We ran r2SCAN+rVV10 on a vacuum-separated HfO2 (110) slab containing 8 cation layers and constructed from the monoclinic structure (space group P21/c) (with 3 × (O replaced by NH) on each face per 38 Å² cell) (remark: not checked against measurements) and found that its surface stress along the cell's 5.25 Å edge (positive if tensile) is -3.04 N/m, its surface stress perpendicular to the cell's 5.25 Å edge (positive if tensile) is 2.08 N/m and its magnitude of the shear surface stress along the cell's 5.25 Å edge is 0.29 N/m.